Computed values

| Compound | Space group | Theory | Result |
|---|---|---|---|
| PbSc2S4 | Pnma | r2SCAN meta-GGA | electron Fröhlich parameter αe 1.96; polaron binding energy E_pol (electron) 57 meV; polaron mass for electrons 1.1 mₑ; average LO phonon energy 28 meV |
| InAsS3 | Cmc2_1 | r²SCAN+rVV10 and r²SCAN | electron Fröhlich parameter αe 1.31; polaron binding energy E_pol (electron) 38 meV; polaron mass for electrons 0.64 mₑ; Fröhlich coupling constant α for holes 1.53; hole polaron binding energy 44 meV; m_pol (holes) 1.0 mₑ |
| La2(CN2)NCl | Cmmm | r2SCAN meta-GGA | electron Fröhlich parameter αe 2.66; polaron binding energy E_pol (electron) 132 meV; polaron mass for electrons 1.8 mₑ; Fröhlich coupling constant α for holes 3.16; hole polaron binding energy 159 meV; m_pol (holes) 3.0 mₑ |
| LaYSe3 | Pnma | r²SCAN+rVV10 and r²SCAN | electron Fröhlich parameter αe 1.06; polaron binding energy E_pol (electron) 28 meV; polaron mass for electrons 0.51 mₑ; average LO phonon energy 26 meV |
| ordered Sr0.5Ca0.5F2 | R-3m | r2SCAN meta-GGA | electron Fröhlich parameter αe 3.84; polaron binding energy E_pol (electron) 212 meV; polaron mass for electrons 1.3 mₑ; Fröhlich coupling constant α for holes 9.82; average LO phonon energy 52 meV |
| Sr3InN3 | P6_3/m | r2SCAN meta-GGA | electron Fröhlich parameter αe 0.720; polaron binding energy E_pol (electron) 35 meV; polaron mass for electrons 0.25 mₑ; average LO phonon energy 48 meV |
| chromium trioxide | Ama2 | r²SCAN+rVV10 and r²SCAN | electron Fröhlich parameter αe 2.73; Fröhlich coupling constant α for holes 2.02; hole polaron binding energy 199 meV; m_pol (holes) 4.6 mₑ; average LO phonon energy 94 meV |
| antimony selenoiodide | Pnma | r²SCAN+rVV10 and r²SCAN | electron Fröhlich parameter αe 1.46; polaron binding energy E_pol (electron) 21 meV; polaron mass for electrons 0.44 mₑ; average LO phonon energy 14 meV |